DFT results

Formula; Symmetry; Case; Method; Remark; Result; measured
cubic CuIn4AlO8; F-43m; -; r2SCAN; -; lattice constant a 8.867 Å; -
SrZnC2N4; P21/m; Ge substituting for C (site 1 of 2), 1 in 8; r2SCAN; -; "lattice constant a 3.595 Å; lattice constant b 6.435 Å; lattice constant c 10.36 Å; mean distance from the doped site to its 2 nearest neighbours 1.675 Å; change in volume per atom 3.026 %"; -
HfB2; P-3m1; S substituting for B, 1 in 36; r2SCAN; -; "lattice constant a 3.150 Å; lattice constant c 3.488 Å; mean distance from the doped site to its 3 nearest neighbours 1.990 Å; change in volume per atom 1.156 %"; -
Ga6AlAs7; Imm2; S substituting for As (site 2 of 4), 1 in 14; r2SCAN; -; "lattice constant a 4.026 Å; lattice constant b 28.08 Å; lattice constant c 5.668 Å; mean distance from the doped site to its 4 nearest neighbours 2.471 Å; change in volume per atom 0.525 %"; -
tetragonal TaV5W4; P4/mmm; -; r2SCAN; -; "lattice constant a 3.077 Å; lattice constant c 15.49 Å; density 13.26 g/cm³; mean distance to the nearest neighbour 2.655 Å; shortest distance between two atoms 2.634 Å"; -
triclinic Hf4TaSe10; P-1; Nb_Hf defect (site 1 of 2), on 1 of 8 sublattice sites; r2SCAN+D3(BJ); -; "lattice constant a 3.662 Å; lattice constant b 8.884 Å; lattice constant c 11.52 Å; mean distance from the doped site to its 6 nearest neighbours 2.626 Å; change in volume per atom -1.603 %"; -
tetragonal germanium diselenide; I-42d; Cd_Ge defect, on 1 of 16 sublattice sites; r2SCAN; -; "lattice constant a 5.878 Å; lattice constant c 9.692 Å; mean distance from the doped site to its 4 nearest neighbours 2.622 Å; change in volume per atom -1.074 %"; -
cubic MgScCu2; Fm-3m; -; r2SCAN; -; "lattice constant a 6.347 Å; density 5.100 g/cm³; mean distance to the nearest neighbour 2.748 Å; shortest distance between two atoms 2.748 Å"; -
AlB2-type vanadium diboride; -; W_V defect, on 1 of 8 sublattice sites; r2SCAN; -; "lattice constant a 2.998 Å; lattice constant c 3.040 Å; mean distance from the doped site to its 12 nearest neighbours 2.330 Å; change in volume per atom 1.750 %"; -
tetragonal CrCo2Zn2; I4/mmm; -; r2SCAN; -; "lattice constant a 2.585 Å; lattice constant c 17.28 Å"; -
rhombohedral zinc hexafluorotitanate; R-3; Ga_Zn defect, on 1 of 4 sublattice sites; r2SCAN; -; "lattice constant a 5.098 Å; lattice constant c 13.52 Å; mean distance from the doped site to its 6 nearest neighbours 1.897 Å; change in volume per atom -1.857 %"; -
tetragonal dizirconium silicide; I4/mcm; Cr_Si defect, on 1 of 8 sublattice sites; r2SCAN; -; "lattice constant a 6.586 Å; lattice constant c 5.370 Å; mean distance from the doped site to its 10 nearest neighbours 2.773 Å; change in volume per atom 0.071 %"; -
LaY2Lu3O9; Cm; -; HSE06; -; "lattice constant a 14.07 Å; lattice constant b 3.473 Å; lattice constant c 8.641 Å"; -
hexagonal LaPdGa; P-6m2; -; r2SCAN; -; "lattice constant a 4.469 Å; lattice constant c 3.995 Å"; -
LaRhZn11; P-1; -; r2SCAN; -; "lattice constant a 5.075 Å; lattice constant b 6.827 Å; lattice constant c 6.840 Å"; -
monoclinic bismuth sulfobromide; P2_1/m; -; r2SCAN+D3(BJ); -; "lattice constant a 6.087 Å; lattice constant b 4.084 Å; lattice constant c 7.348 Å"; -
monoclinic ordered Rb0.5K0.5SbS2; C2; Sn_Sb defect (site 2 of 2), on 1 of 8 sublattice sites; HSE06; -; "lattice constant a 8.976 Å; lattice constant b 9.757 Å; lattice constant c 6.910 Å; mean distance from the doped site to its 4 nearest neighbours 2.567 Å; change in volume per atom 0.316 %"; -
trigonal CaZrTeO6; P312; N_O defect, on 1 of 18 sublattice sites; HSE06; -; "lattice constant a 5.382 Å; lattice constant c 4.985 Å; mean distance from the doped site to its 2 nearest neighbours 2.117 Å; change in volume per atom 0.777 %"; -
HfTiMoPd; P4mm; -; r2SCAN; -; "lattice constant a 3.248 Å; lattice constant c 6.389 Å"; -
TaZnAl2; P4/mmm; -; r2SCAN; -; "lattice constant a 3.972 Å; lattice constant c 3.862 Å"; -
KCu4S3; P4/mmm; -; r2SCAN; -; "lattice constant a 3.853 Å; lattice constant c 9.314 Å"; a = 3.899, c = 9.262 Å (KCu4S3 type)
Ag4Cu3; C2/m; -; r2SCAN; -; "lattice constant a 9.528 Å; lattice constant b 2.871 Å; lattice constant c 7.591 Å; density 9.952 g/cm³; mean distance to the nearest neighbour 2.594 Å; β of the conventional cell 91.01 °"; -
monoclinic Mg3Au2Ag2; C2/m; Zn_Mg defect (next to 2 Ag, 6 Au and 6 Mg), on 1 of 12 sublattice sites; PBEsol; -; "lattice constant a 7.913 Å; lattice constant b 4.569 Å; lattice constant c 7.159 Å; mean distance from the doped site to its 14 nearest neighbours 2.954 Å; change in volume per atom -1.025 %"; -
rhombohedral La3Ag2Al7; R-3m; Pb_Ag defect, on 1 of 8 sublattice sites; r2SCAN; -; "lattice constant a 5.727 Å; lattice constant c 27.15 Å; mean distance from the doped site to its 6 nearest neighbours 2.891 Å; change in volume per atom 1.298 %"; -
pyrochlore lutetium stannate; -; Sr_Lu defect, on 1 of 8 sublattice sites; r2SCAN; -; "lattice constant a 10.35 Å; mean distance from the doped site to its 8 nearest neighbours 2.558 Å; change in volume per atom 1.564 %"; -
hexagonal LaCu4Ga6; P-6m2; Pb_Ga defect (12-fold site), on 1 of 18 sublattice sites; r2SCAN; -; "lattice constant a 7.137 Å; lattice constant c 4.093 Å; mean distance from the doped site to its 12 nearest neighbours 2.977 Å; change in volume per atom 2.632 %"; -
BaTa2O6; P4/mmm; -; r2SCAN; -; "lattice constant a 3.966 Å; lattice constant c 8.086 Å"; -
chalcopyrite copper aluminum disulfide; -; Pt_Cu defect, on 1 of 8 sublattice sites; r2SCAN; -; "lattice constant a 5.303 Å; lattice constant c 10.50 Å; mean distance from the doped site to its 4 nearest neighbours 2.392 Å; change in volume per atom 0.765 %"; -
Rb2TeBr6; I4/m; -; HSE06; -; "lattice constant a 7.724 Å; lattice constant c 11.19 Å; density 3.869 g/cm³; mean distance to the nearest neighbour 2.913 Å; shortest distance between two atoms 2.700 Å"; -
hexagonal hafnium nitride; P6_3/mmc; O_N defect, on 1 of 16 sublattice sites; r2SCAN; -; "lattice constant a 3.168 Å; lattice constant c 10.71 Å; mean distance from the doped site to its 6 nearest neighbours 2.312 Å; change in volume per atom 0.059 %"; -
triclinic Ba2LaRuO6; P-1; Mg_La defect, on 1 of 4 sublattice sites; PBEsol; not the ground state; "lattice constant a 5.933 Å; lattice constant b 5.942 Å; lattice constant c 5.929 Å; mean distance from the doped site to its 6 nearest neighbours 2.180 Å; change in volume per atom -2.981 %"; -
wurtzite silicon carbide; -; H_Si defect, on 1 of 24 sublattice sites; r2SCAN; -; "lattice constant a 3.078 Å; lattice constant c 5.060 Å; mean distance from the doped site to its 4 nearest neighbours 2.096 Å; change in volume per atom 0.653 %"; -